With the study of a defect (r2SCAN, against HSE06's band edges, with one trapped carrier's self-interaction removed), we obtain for an Al self-interstitial ($\mathrm{Al_{i}}$) in alumotantite (aluminium tantalate) a ΔH$_f$ of the defect at E$_F$ = E$_{VBM}$ + E$_g$/2 in its most favorable growth limit of -2.13 eV, an energy to form the interstitial from its elemental reservoir at a mid-gap Fermi level of -3.85 eV and a defect formation energy at mid-gap on the lowest-energy site under the most favorable growth conditions of -2.13 eV.

With r2SCAN+rVV10, we obtain for hexagonal ordered InSe$_{0.75}$S$_{0.25}$ (P6$_3$/mmc, #194) a total magnetic moment per atom of 0.00 Bohr magnetons per atom.